{"compound": "Nb", "space_group": "Im-3m", "system": "Co on Nb's site", "method": "PBEsol + defect scattering theory", "remark": "it's magnetic in only some functionals", "residual resistivity in the dilute limit [μΩ cm per at.%]": 2.48}
{"compound": "AlN(0001), with NH2 on three in four of the top Al atoms and NH3 on the rest", "system": "Cl atom (bonded to Al of the surface; accepting 4 H bonds from N) of reacted Si2Cl6 (split into Cl5H2NSi2 (with NH2 from the slab, with no bond to the surface) and Cl (on Al)), coverage 1.00 per nm²", "method": "r2SCAN ΔSCF on r2SCAN+rVV10 geometries", "remark": "its lab check passed, but had no case like this; the slab has an unscreened polarization field; the slab's own field lowers the top's lines by roughly 0.55 eV against the substrate's; other products may be lower", "core-level Cl 2p3/2 binding energy (from the vacuum level of the adsorbate-free surface, calibrated to one measured line) [eV]": 202.95}
{"compound": "the gas-phase ion-pair formation e⁻ + SeHBr → SeH⁺ + Br⁻ + e⁻", "method": "PBE0-D3(BJ)//ωB97X-D3(BJ)", "remark": "not checked against measurements", "thermochemical threshold energy at 0 K [eV]": 8.67}
{"compound": "O interstitial in amorphous In-Ga-Zn-O (In:Ga:Zn = 1:1:4)", "system": "site-averaged", "method": "HSE06 (relaxed in HSE06)", "remark": "a learned potential made the glass; not checked against measurements, and a related check on crystals missed", "effective correlation energy U [eV]": -0.71}